Calculated properties

Formula  Space group  System  Method  Remark  Result
P on N's site beside a vacancy of N in free-standing monolayer h-BN  -  -  HSE06  the conduction band edge is a weakly bound state; such values missed their lab check  (+1/0) defect level below the bottom of the conduction band 3.94 eV; (0/-1) defect level below the bottom of the conduction band 1.71 eV
reaction TaCp2* + H* → Ta(Cp)* + CpH* on Si-terminated TaSi2(10-12)  -  -  harmonic transition-state theory on optB88-vdW//rev-vdW-DF2  the same calculation in rev-vdW-DF2 missed its lab check on barriers; the saddle is only one stage's, and another may be higher; the barrier may be far too high, as the path may not begin at the reactant's lowest pose; DFT didn't follow the whole path  log10(kf/s⁻¹) at 200 °C, per site at unit coverages 2.7; log10(kf/s⁻¹) at 300 °C, per site at unit coverages 4.5; log10(kf/s⁻¹) at 400 °C, per site at unit coverages 5.8; log10 of the reverse rate constant in s⁻¹ at 300 °C, per site at unit coverages -4.0
partially Cl-substituted Ge(110):H (one H per top Ge atom, 6.6 H nm⁻² exchanged for Cl)  -  1.36 nm² cell  r2SCAN+rVV10  -  number of cleaved back bonds in the supercell 0
reactant adduct in the vapor-phase protolysis step TaCl5 + CH3SH → Ta(CH3S)Cl4 + HCl  -  singlet  ωB97X-D3(BJ)  -  entropy minus the summed entropies of the isolated reactants, all at 1 bar and 298 K -155.3 J/(mol K); overall charge on the first reactant's atoms by Hirshfeld (stockholder) partitioning -0.26 e
cubic diamond (C)  -  O at a substitutional site next to a lattice vacancy (OC–VC), net spin 2 μB at charge 0 and 3 μB at charge -1  HISS  the spin is unsure; such values missed their lab check  emission linewidth at 0 K for hole capture by the -1 charge state 0.38 eV
a-InGaZnO4 model prepared by cooling at 270 K/ps  -  O atom (bonded to 2 In and 1 Ga; to 2 In, 1 Ga and 1 Zn without the defect; 2.75 Å from the defect) at interstitial H (charge +1; as a hydroxyl; nearest metals Zn at 2.6 Å, In at 2.6 Å, In at 2.7 Å, Zn at 2.9 Å and Ga at 3.2 Å)  HSE06 on r2SCAN geometries  such values missed their lab check; a learned potential made the glass; includes a lasting rearrangement of the glass  C_Q (e²qQ/h) of ¹⁷O 5.25 MHz
gaseous SiMe3(CH2Ph)  -  name: (benzyl)trimethylsilane  G0W0@ωB97X-D3(BJ)//ωB97X-D3(BJ)  -  binding energy of occupied level 7, counted from the highest, with levels of like energy grouped 13.7 eV; binding energy of occupied level 8, counted from the highest, with levels of like energy grouped 14.2 eV; binding energy of occupied level 9, counted from the highest, with levels of like energy grouped 14.3 eV; binding energy of occupied level 10, counted from the highest, with levels of like energy grouped 14.5 eV; binding energy of occupied level 11, counted from the highest, with levels of like energy grouped 15.4 eV; binding energy of occupied level 12, counted from the highest, with levels of like energy grouped 15.6 eV
β-Si3N4(0001) with 6.0 NH2 and 6.0 NH per nm²  -  reaction Ta-N-H* + TiCl4 → Ta-N-TiCl3* + HCl (next cycle's ligand exchange; following N-H* + TaCl5 → N-TaCl4* + HCl and then N-TaCl4* + NH3 → N-TaCl3(NH2)* + HCl and then N-TaCl3(NH2)* + NH3 → N-TaCl2(NH2)2* + HCl and then N-TaCl2(NH2)2* + NH3 → N-TaCl(NH2)3* + HCl and then N-TaCl(NH2)3* + NH3 → N-Ta(NH2)4* + HCl; the grafted Ta is bonded to one NH of the surface), 1.50 nm² cell  RPBE//r2SCAN+rVV10  not checked against measurements  E(separated products) − E(separated reactants) 0.31 eV; E(adsorbed products before desorption) − E(separated reactants) 0.34 eV; energy cost of releasing the product molecule from the surface into the gas phase -0.03 eV
TiN(001)/m-HfO2(010)/TiN(001) stack  -  N atom (bonded to 5 Ti at 2.04 to 2.09 Å; 2.7 Å from the defect's centre; 2.2 Å into the electrode from the electrode's outer plane) at Si on Ti's site (0.5 Å outside the electrode's outer plane) in a stack  r²SCAN  one small model of the interface; the stack has a lower, rebuilt form  ground-state Bader charge of N -1.72 e
Pd2Si  P-62m  interstitial W  PBEsol on r2SCAN geometries  not checked against measurements; a lower, disordered structure isn't counted; it pushes an atom of Pd off its site  solution energy of W relative to bulk W 2.98 eV
first intermediate in the cleavage of the Si–N bond of the SiCN cluster model SiF3-NHCH3 by HF in aqueous solution  -  3 further explicit waters, etchant at 1 mol/L, associative path; at this point: adduct  ωB97M-V/SMD//B3LYP-D4  -  WBI(Si–N_leaving) 0.74; central Si atomic charge (IAO) 2.00 e; IAO charge on the leaving N -0.86 e
scission of surface-bound Hf(NH2)(HF)F3 into surface-bound Hf(NH2)F3 and HF on the Hf/N termination of HfN(100)  -  -  RPBE//rev-vdW-DF2  freeing the products takes more than this barrier; a reactant or product has no intact minimum  activation energy from the adsorbed reactant 0.11 eV
hydroxylated (001) surface of monoclinic ZrO2 with 7.5 bridging OH groups per nm²  -  band of the symmetric C-H stretch of CH3 bonded to Si (3 modes per cell) at the reacting site after the step O-H* + SiMe3(NMe2) → O-SiMe3* + HNMe2, 1.1 nm² cell  rev-vdW-DF2  the product may have lower forms  mean bond length ⟨r⟩ of the stretching bonds 1.103 Å
Si(111), with one OH on each top Si atom  -  reaction O-H* + Ti(NMe2)4 → O-Ti(NMe2)3* + HNMe2 (first ligand exchange), 1.15 nm² cell  r2SCAN+rVV10  this method missed its lab check on barriers; the saddle may be that of another motion  E_act, referenced to an intermediate 0.09 eV; transition-state energy relative to the separated reactants -0.84 eV; reverse energy barrier from the product state before desorption 1.10 eV; overall Ea (max. rise from any state to a later state, incl. desorption) 0.57 eV
C-type O3Y2  -  substitutional Sn on the Y site (SnY), on the Y site with 6 O neighbours at a mean 2.28 Å, net spin 1 μB at charge -2 and 0 μB at charge -3  HISS  one charge is never the lowest (negative U); this method missed its lab check  (-2/-3) defect level above the top of the valence band 5.97 eV; (-2/-3) defect level below the bottom of the conduction band 0.45 eV
perovskite BaZrO3 with 1 V_Zr + 2 V_O per 8 f.u.  -  lowest arrangement found, stress-free, space group Pm, pseudocubic axes a ≤ b ≤ c, single domain at 0 K and fixed strain  LDA  the same calculation in r2SCAN+rVV10 missed its lab check; the cell is polar, so this may be a frozen ferroelectric's response  ⟨εs⟩ 47.6; total (electronic + ionic) dielectric constant along a 54.8; static εr along b 54.1; c-axis static dielectric constant 34.0